Task: estimate the r2SCAN result for Rh2Cu in P-3m1.
Answer: density of states N(E) averaged over approximately EF ± 0.4 eV 1.157 states/eV per atom

Q: What does HSE06 give for Zr substituting for Al in BaAl2O4 in P6322 (1 in 12) (remark: doubtful: two programs disagree under PBEsol)?
A: The substitution energy E_sub is 1.69 eV.

Q: What does r2SCAN+D3(BJ)-ATM give for a substitutional Y impurity at the Nb site (Y_Nb) in cubic double perovskite strontium aluminum niobate (1 in every 4 substituted) (remark: doubtful: it includes the strain energy of another functional's geometry)?
A: The substitution energy E_sub is 4.61 eV.

Q: What does PET-OMat-S (machine-learned potential) give for NiPdRu₂Ge₄ in Pm?
A: The volume per atom is 15.1 Å^3/atom.

Task: estimate the HSE06 result for a (110)-oriented Zn₂AgSc surface in Fm3̄m (13.5 Å thick) (remark: doubtful: it includes the strain energy of another functional's geometry).
Answer: surface energy 1.20 J/m2

Q: What does r2SCAN+rVV10 give for N substituting for O in BaMnCO3F2 in P63/m (1 in 18)?
A: The substitution energy E_sub is 3.24 eV.

Q: What does r2SCAN give for Ti₅Sb₃ in I4/mcm?
A: The heat of formation is -0.52 eV per atom.

Task: estimate the PET-OMat-S (machine-learned potential) result for a (010)-oriented La₃NPBi surface in P2₁/m (8.6 Å thick).
Answer: surface energy 0.75 J/m2